V₆MoRu (space group P4/mmm) | r²SCAN | formation energy: -0.2 eV/atom
Li4CdP2 (space group R-3m) | GGA-PBEsol | formation energy: -0.5 eV/atom
InGa₄AlSb₆ (space group Pmm2) | DFT-LDA (remark: doubtful: it includes the strain energy of another functional's geometry) | formation energy: -0.1 eV/atom
TaRh₂Al₅ (space group Cm) | TM (remark: doubtful: it includes the strain energy of another functional's geometry) | formation energy: -0.5 eV/atom
NiTlS (space group C2/m) | HSE (remark: doubtful: it relaxed to a cell whose proportions differ from the given one's by over 8%) | formation energy: -0.4 eV/atom
La₄Zn₂Mg (space group R3̄m) | AM05 (remark: doubtful: it includes the strain energy of another functional's geometry) | formation energy: -0.1 eV/atom
vanadium hemicarbide (V₂C) (space group I4/mcm) | DFT-LDA (remark: doubtful: it includes the strain energy of another functional's geometry) | formation energy: -0.4 eV/atom [measured: V2C (phase not stated): formation enthalpy -147.5 kJ/mol (298 K)]
La₂S₂HF (space group Ama2) | r²SCAN | formation energy: -2.6 eV/atom
Sn₅Si₈C (space group R3m) | DFT-LDA | formation energy: 0.4 eV/atom
Mg3NbAu4 (space group P4/mmm) | DFT-LDA | formation energy: -0.5 eV/atom
WTa₂Co (space group R3̄m) | AM05 (remark: doubtful: it includes the strain energy of another functional's geometry) | formation energy: 0.3 eV/atom
MnNi₃Se₂S₂ (space group Cmm2) | SevenNet-l3i5 (machine-learned potential) | formation energy: -0.4 eV/atom
ZrNbZn₆ (space group Amm2) | vdW-DF2 (remark: doubtful: it includes the strain energy of another functional's geometry) | formation energy: -0.1 eV/atom
Ba₄Zr₃O₁₀ (space group I4/mmm) | GAM (remark: doubtful: it includes the strain energy of another functional's geometry) | formation energy: -2.8 eV/atom
MgLi₂SiTe₄ (space group I4̄2m) | GGA-PBEsol | formation energy: -0.6 eV/atom
CuVAl (space group I4mm) | HSE (remark: doubtful: it includes the strain energy of another functional's geometry) | formation energy: -0.2 eV/atom
MgLaNO (space group Pca21) | GGA-PBEsol | formation energy: -2.0 eV/atom
Na₆Fe₂O₅ (space group Cm) | SOGGA (remark: doubtful: it includes the strain energy of another functional's geometry) | formation energy: -1.2 eV/atom
NbMoPtNi (space group Pmmm) | RPA@PBEsol (remark: doubtful: it includes the strain energy of another functional's geometry) | formation energy: -0.3 eV/atom
HfZrTaSe6 (space group R3) | HSE06+D3(BJ) (remark: doubtful: it includes the strain energy of another functional's geometry) | formation energy: -1.3 eV/atom
LaScCu₂O₄ (space group P3̄m1) | HSE | formation energy: -2.4 eV/atom
Ni₃Pd₃Ga₂ (space group Pmmm) | r²SCAN | formation energy: -0.3 eV/atom
ordered ZnSn₀.₅Ge₀.₅S₃ (space group R3) | PET-OMat-S (machine-learned potential) (remark: doubtful: it includes the strain energy of another functional's geometry) | formation energy: -0.4 eV/atom
NbSeS (space group P3̄m1), P-3m1 order with 38% unlike pairs | DFT-LDA (remark: doubtful: it includes the strain energy of another functional's geometry) | formation energy: -1.1 eV/atom